Simulation summary

r2SCAN run on tetragonal CuMgSi2Sr [I-4m2] finished: bare intraband plasma frequency ħω_p = 4.31 eV, minimum unscreened plasma energy over polarizations = 3.97 eV, energy of the lowest plasmon mode = 13.94 eV, solar absorptance at zero transmittance = 53 %, VLT (10 nm film) = 33 %, width of the hyperbolic frequency range = 0.10 eV
r2SCAN run on orthorhombic Ga4Ir5Y2 [Fmmm] finished: yttrium 4d occupation number per atom = 1.8, centroid of the occupied Y 4d PDOS (EF = 0) = -2.69 eV, iridium 5d occupation number per atom = 8.1, centroid of the occupied Ir 5d PDOS (EF = 0) = -2.66 eV, gallium 4s occupation number per atom = 1.1, centroid of the occupied Ga 4s PDOS (EF = 0) = -7.27 eV
r2SCAN run on orthorhombic La4NiPt3 [Pmm2] finished: interband imaginary permittivity ε″ at 3 eV = 13, interband imaginary permittivity ε″ at 5 eV = 8.1
r2SCAN+rVV10 run on monoclinic As2PdSr2 [C2/m] finished: ρλ along the worst axis = 164 ×10⁻¹⁶ Ω m²
r2SCAN run on cubic BiRhSe [P213] finished: bismuth 6s occupation number per atom = 1.8, occupied Bi 6s band center relative to the valence band maximum = -10.84 eV, bismuth 6p occupation number per atom = 2.9, occupied Bi 6p band center relative to the valence band maximum = -3.02 eV, rhodium 4d occupation number per atom = 8.3, occupied Rh 4d band center relative to the valence band maximum = -2.31 eV
r2SCAN+rVV10 run on monoclinic SeTa2Te2 [C2/m] finished: average Ta Bader charge = 0.98 e, average Te Bader charge = -0.56 e, average Se Bader charge = -0.84 e
r2SCAN+U run on rhombohedral CrF6Ir [R-3] finished: bulk modulus B = 55 GPa
r2SCAN run on tetragonal In2Ti [P4/mmm] finished: spontaneous magnetization = 0.22 T, spin polarization at the Fermi level = -6 %
r2SCAN run on monoclinic Ag3Sc6Zn [P21/m] finished: heat of formation = -0.20 eV/atom
r2SCAN+rVV10 run on orthorhombic BaGeS2 [Pmc21] finished: energy separation between the two highest valence bands = 0.00 eV
r2SCAN run on YMg3Pt [P21/m] finished: principal EFG component Vzz at the Y site = 6.91 ×10²¹ V/m², electric field gradient asymmetry η at the yttrium nucleus = 0.30
r2SCAN run on orthorhombic AlAu4Pd [Amm2] (remark: metallic, and in good metals electrons carry most of the heat) finished: ratio of bulk modulus to shear modulus = 7.10, longitudinal wave speed cL = 3.46 km/s, transverse elastic wave velocity vt = 1.19 km/s, Debye velocity = 1.36 km/s, θ_Debye = 159 K, lower limit of lattice thermal conductivity = 0.50 W m-1 K-1
r2SCAN run on CrFeB [Ima2] finished: Cr 3d projected DOS at the Fermi level (states/eV per Cr atom) = 0.45, Fe 3d projected DOS at the Fermi level (states/eV per Fe atom) = 0.50, B 2p projected DOS at the Fermi level (states/eV per B atom) = 0.091
r2SCAN+rVV10 run on monoclinic ScTe6Tl3Y2 [C2/m] finished: heat of formation = -1.18 eV/atom
r2SCAN+rVV10 run on rhombohedral AuBi2Sr4 [R-3m] finished: mean atoms-in-molecules (AIM) basin volume for Sr = 22.7 Å3, mean atoms-in-molecules (AIM) basin volume for Au = 37.8 Å3, mean atoms-in-molecules (AIM) basin volume for Bi = 60.4 Å3
r2SCAN run on ThRu2B2 [Fddd] finished: lightness in the CIE L*a*b* color space = 76, CIE 1976 a* coordinate = 3, CIELAB b* = 2, C*ab = 4
r2SCAN+U run on tetragonal BiCrGeO6 [P42nm] finished: magnitude of e²qQ/h at the Cr site = 3.58 MHz, highest Cr NQR frequency = 1.79 MHz, principal EFG component Vzz at the Ge site = -2.98 ×10²¹ V/m², electric field gradient asymmetry η at the germanium nucleus = 0.32, magnitude of e²qQ/h at the Ge site = 14.1 MHz, highest Ge NQR frequency = 2.34 MHz
r2SCAN run on monoclinic Au6SnZn5 [P2/m] finished: heat of formation = -0.13 eV/atom
r2SCAN run on FeTi3Te6 [R-3] finished: mean combined spin moment of each Fe atom and the polarization it induces = 1.96 μ_B
r2SCAN+U+rVV10 run on rhombohedral Ag2Br6CrNa [R3] finished: mean atoms-in-molecules (AIM) basin volume for Na = 9.3 Å3, mean atoms-in-molecules (AIM) basin volume for Ag = 20.9 Å3, mean atoms-in-molecules (AIM) basin volume for Cr = 10.3 Å3, mean atoms-in-molecules (AIM) basin volume for Br = 33.1 Å3
r2SCAN run on Sr2FeGeN [P21/m] finished: electronic DOS at the Fermi energy = 0.17 per eV per atom
r2SCAN+rVV10 run on rhombohedral AsI6K2Na [R3] finished: mean atoms-in-molecules (AIM) basin volume for K = 24.7 Å3, mean atoms-in-molecules (AIM) basin volume for Na = 9.9 Å3, mean atoms-in-molecules (AIM) basin volume for As = 18.2 Å3, mean atoms-in-molecules (AIM) basin volume for I = 52.1 Å3
r2SCAN run on tetragonal Ga8Mn4Sc [I4/mmm] finished: intraband plasma frequency = 3.85 eV, Fermi-surface rms average of vF = 4.33 ×10⁵ m/s, product of resistivity and mean free path = 16.4 ×10⁻¹⁶ Ω m², minimum plasma frequency = 3.73 eV, largest intraband plasma frequency = 3.90 eV, ρ0λ along the best axis = 15.9 ×10⁻¹⁶ Ω m²
r2SCAN run on EuAuP [P63/mmc] (remark: metallic, and in good metals electrons carry most of the heat) finished: electronic contribution to the thermal conductivity (WF law, PBEsol, 300 K) = 15 W m-1 K-1, ratio of bulk modulus to shear modulus = 1.84, longitudinal wave speed cL = 3.74 km/s, transverse elastic wave velocity vt = 2.10 km/s, Debye velocity = 2.34 km/s, θ_Debye = 248 K, lower limit of lattice thermal conductivity = 0.56 W m-1 K-1